1. half-Heusler BiPtDy: r²SCAN cell volume per atom 25 A^3/atom
2. trigonal MoWTaP3 [P3m1, no. 156]: GGA-PBE cell volume per atom 15 A^3/atom